| crystal | symmetry | case | theory | electronic density of states near the Fermi level (within about 0.2 eV) [states/eV per atom] |
|---|---|---|---|---|
| Rh5Pt | P4/mmm, no. 123 | (1 1 0) facet, film thickness 7.6 Å | DFT-r2SCAN | 1.804 |